First-principles data

When Si_Ga in CuAu-ordered Ga2PAs (P-4m2, No. 115) (12.5% Si-doped, under +1% (001) epitaxial strain) is calculated with DFT-PBEsol, the cell length a is 3.962 Å, the c lattice constant is 5.465 Å, the average distance from the dopant site to its 4 nearest neighbors is 2.371 Å and the relative change in volume per atom is -0.551 %. We ran DFT-HSE06 on Hf_Ti (next to 3 Al, 12 Mn and 1 Ti) in AlMn8Ti3 (P3m1, No. 156) (1 of 9 replaced) (remark: doubtful: the cells may differ in a second way, such as a distortion that only some of them made, so their differences needn't come from the stated change) and found that its substitutional energy is -0.18 eV. When a (110) slab of AgTi2Zr3 (P4/mmm, No. 123) (4.3 Å thick film) is calculated with PET-OMat-S (machine-learned potential), the γ_surf is 1.26 J/m^2. When Pt_Ag in AgBa5 (P4/mmm, No. 123) (1 of 4 replaced) is calculated with DFT-PBEsol, the substitutional energy is -0.92 eV. When Mo2TiS3Se3 (Cm, No. 8) is calculated with HSE06+D3, the average layer spacing d_avg is 6.306 Å. When a (110) slab of Ga3N2P (Cmc2_1, No. 36) (10.2 Å thick film) is calculated with PBEsol+D3, the computed minimum direct band gap is 1.708 eV. When TaRu3 (C2/m) is calculated with DFT-r2SCAN, the density of electronic states g(E) within roughly 0.4 eV on either side of the Fermi level is 0.987 states/eV per atom. We ran DFT-HSE06 on Vac_Al× (next to 8 Al and 4 Mo) in Al12Mo2NbTi (I4/mmm, No. 139) (simulation box of 32 atoms) and found that its density of electronic states g(E) within roughly 0.4 eV on either side of the Fermi level is 0.184 states/eV per atom.